## Ba3Sc4O9 (R-3), +4.5% biaxial strain in the (11-20) plane
DFT (PBEsol) results
lowest zone-centre optic mode frequency (negative when imaginary): -27.40 cm⁻¹
direction-averaged optical dielectric constant: 4.711
static refractive index n(0) averaged over directions: 2.171